Simulation summary

Within SevenNet-l3i5 (machine-learned potential), neutral oxygen at an interstitial site (O_i) in hexagonal TaNb2N3 in P-6m2, hexagonal (biaxially strained by +1.5% in the (0001) plane, supercell of 24 atoms, pure-element chemical potentials) is found to have an E_form of 1.41 eV.
A neutral C vacancy in Zr2CN in R-3m (28-atom cell, from the pure elements) was studied in DFT-PBEsol, where its E_form equals 1.50 eV.
Within DFT-PBEsol, the neutral niobium self-interstitial (Nb_i) in monoclinic Y2TaNbO8 in C2, monoclinic (24-atom supercell, referenced to the pure elements) is found to have an E_form of 3.17 eV.
Within PET-OMAD-S+D3(BJ) (machine-learned potential), a neutral H interstitial in CaGaGeH in P3m1 (36-atom cell, from the pure elements) is found to have an E_form of 0.47 eV.
Within DFT (LDA), a neutral missing sulfur atom (v_S) (next to 2 Pt and 1 Sn) in monoclinic SnPtSSe3 in Pm, monoclinic (24-atom supercell, referenced to the pure elements) (remark: doubtful: it includes the strain energy of another functional's geometry) is found to have an E_form of 2.33 eV.
Within PET-OMat-S (machine-learned potential), the neutral phosphorus self-interstitial (P_i) in tetragonal GaAlP2 in P-4m2, tetragonal (32-atom supercell, referenced to the pure elements) is found to have an E_form of 3.08 eV.
The neutral zinc self-interstitial (Zn_i) in 6H-zinc sulfide (36-atom host supercell, Zn-rich regime) was studied in DFT-PBE, where its E_form equals 2.94 eV.
A neutral missing zirconium atom (v_Zr) in trigonal ZrTa2C3 in P-3m1, trigonal (24-atom supercell, referenced to the pure elements) was studied in r²SCAN+SOC (remark: doubtful: it includes the strain energy of another functional's geometry), where its E_form equals 5.91 eV.
Within PBE+rVV10L, a neutral manganese antisite on the cobalt site (Mn_Co) in orthorhombic MnCoF4 in Cmm2, orthorhombic (24-atom supercell, referenced to the pure elements) (remark: doubtful: it includes the strain energy of another functional's geometry) is found to have an E_form of -2.07 eV.
A neutral missing nitrogen atom (v_N) in tetragonal HfNbCN in P4/mmm, tetragonal (biaxial ε∥ = +1.5%, (001) plane in the ordered lattice's basis, cell size 32 atoms, μi at pure-element values) was studied in DFT-PBEsol, where its E_form equals 3.33 eV.
A neutral tungsten antisite on the selenium site (W_Se) in a sheet of WSeTe (36-atom supercell, referenced to the pure elements) was studied in DFT-r2SCAN, where its E_form equals 6.10 eV.
A neutral missing scandium atom (v_Sc) in cubic ThSc3As4 in Pm-3m, cubic (32-atom supercell, referenced to the pure elements) was studied in DFT-r2SCAN, where its E_form equals 3.94 eV.
Within WC, a neutral Mg vacancy in MgCdSnSiO6 in R3 (70-atom cell, from the pure elements) (remark: doubtful: it includes the strain energy of another functional's geometry) is found to have an E_form of 8.51 eV.
Within PET-OMAD-S (machine-learned potential), a neutral missing nickel atom (v_Ni) (site 3 of 3) in tetragonal Ni3Al5 in P4/mmm, tetragonal (32-atom host supercell, Al-rich regime) is found to have an E_form of 0.00 eV.
Within DFT-PBEsol, a neutral missing nitrogen atom (v_N) (site 2 of 3) in rhombohedral Sc4InN5 in R-3m, rhombohedral (30-atom supercell, referenced to the pure elements) is found to have an E_form of 3.56 eV.
The neutral potassium self-interstitial (K_i) in tetragonal K4NaCl5 in I4/m, tetragonal (30-atom supercell, referenced to the pure elements) was studied in MACE-MPA-0+D3(BJ) (machine-learned potential), where its E_form equals 0.44 eV.